First-principles data

When Ba₂Ga₇Pt [P-4m2] is calculated with r2SCAN, the states at the Fermi level is 0.44 per eV per atom.
When Ca₄Ga₃Pt [Pmm2] is calculated with r2SCAN, the states at the Fermi level is 0.56 per eV per atom.